Q: What does PBEsol give for CaIrB (C2/m)?
A: The lowest optical phonon frequency at Γ (imaginary shown as negative) is 53.22 cm⁻¹.

Q: What does MACE-MPA-0 (machine-learned potential) give for LiLa₂TaO₆ (R-3, no. 148)?
A: The lowest optical phonon frequency at Γ (imaginary shown as negative) is -74.41 cm⁻¹.

Task: estimate the SevenNet-l3i5 (machine-learned potential) result for Pb3CdSeTe3 (Cm).
Answer: lowest optical phonon frequency at Γ (imaginary shown as negative) 28.50 cm⁻¹

Q: What does PET-OMAD-S (machine-learned potential) give for BaMgPt₂Al (I-4m2, no. 119)?
A: The lowest optical phonon frequency at Γ (imaginary shown as negative) is 87.06 cm⁻¹.

Q: What does PBEsol give for BaAg₂InSn (Imm2, no. 44)?
A: The lowest optical phonon frequency at Γ (imaginary shown as negative) is 31.91 cm⁻¹.

Q: What does PET-MAD-S 1.6 (machine-learned potential) give for CaYPt₄Sn₂ (P-6m2, no. 187)?
A: The lowest optical phonon frequency at Γ (imaginary shown as negative) is 52.62 cm⁻¹.

Task: estimate the MACE-MPA-0 (machine-learned potential) result for Zn₅S₄Te (I-4, no. 82).
Answer: lowest optical phonon frequency at Γ (imaginary shown as negative) 79.26 cm⁻¹

Task: estimate the MACE-MPA-0 (machine-learned potential) result for Y6BSe3S2 (C2/m).
Answer: lowest optical phonon frequency at Γ (imaginary shown as negative) 92.73 cm⁻¹

Task: estimate the r²SCAN result for GdPd₂Si (Pnma, no. 62).
Answer: lowest optical phonon frequency at Γ (imaginary shown as negative) 49.54 cm⁻¹

Q: What does r²SCAN give for AgBS₂ (P2₁, no. 4)?
A: The lowest optical phonon frequency at Γ (imaginary shown as negative) is 34.45 cm⁻¹.

Task: estimate the SevenNet-0 (machine-learned potential) result for CaO₄ (P2/m, no. 10) (remark: doubtful: it relaxed to a cell whose proportions differ from the given one's by over 8%).
Answer: lowest optical phonon frequency at Γ (imaginary shown as negative) 23.42 cm⁻¹

Task: estimate the PBEsol result for TiCoAl (I4mm, no. 107).
Answer: lowest optical phonon frequency at Γ (imaginary shown as negative) 192.7 cm⁻¹

Q: What does PBEsol give for La₆NbO₁₂ (R-3, no. 148)?
A: The lowest optical phonon frequency at Γ (imaginary shown as negative) is 88.18 cm⁻¹.

Task: estimate the MACE-MPA-0+D3(BJ) (machine-learned potential) result for copper germanate (C2/m, no. 12) (remark: not the ground state).
Answer: lowest optical phonon frequency at Γ (imaginary shown as negative) 89.21 cm⁻¹

Task: estimate the r²SCAN result for Ti5Fe4Rh (P4/mmm) (remark: doubtful).
Answer: lowest optical phonon frequency at Γ (imaginary shown as negative) 64.67 cm⁻¹

Q: What does SevenNet-l3i5 (machine-learned potential) give for Sr₃Ga₂O₆ (I4/mmm, no. 139)?
A: The lowest optical phonon frequency at Γ (imaginary shown as negative) is 78.01 cm⁻¹.

Task: estimate the PBEsol result for Y₂Ga₂Se (R-3m, no. 166).
Answer: lowest optical phonon frequency at Γ (imaginary shown as negative) 118.3 cm⁻¹

Q: What does PBEsol give for SrMg2Au (Cmcm)?
A: The lowest optical phonon frequency at Γ (imaginary shown as negative) is 52.53 cm⁻¹.

Q: What does PET-MAD-S 1.6 (machine-learned potential) give for Pd₃Au₄Cu (C2/m, no. 12)?
A: The lowest optical phonon frequency at Γ (imaginary shown as negative) is 60.33 cm⁻¹.

Task: estimate the PET-OMat-S (machine-learned potential) result for Fe₃PtNi₃ (I4mm, no. 107) (remark: doubtful: it relaxed to a cell whose proportions differ from the given one's by over 8%).
Answer: lowest optical phonon frequency at Γ (imaginary shown as negative) 72.65 cm⁻¹

Task: estimate the MACE-MPA-0 (machine-learned potential) result for Ni₂CuAl (I4/mmm, no. 139).
Answer: lowest optical phonon frequency at Γ (imaginary shown as negative) 170.3 cm⁻¹

Task: estimate the PET-OMat-S (machine-learned potential) result for Pd₂CuIn (I4/mmm, no. 139).
Answer: lowest optical phonon frequency at Γ (imaginary shown as negative) 112.7 cm⁻¹

Q: What does PET-OMat-S (machine-learned potential) give for MgAl₂GeN₄ (I-42m, no. 121)?
A: The lowest optical phonon frequency at Γ (imaginary shown as negative) is 277.5 cm⁻¹.

Q: What does vdW-DF3-opt2 give for SrCa₂Te₃ (Immm, no. 71)?
A: The lowest optical phonon frequency at Γ (imaginary shown as negative) is 66.21 cm⁻¹.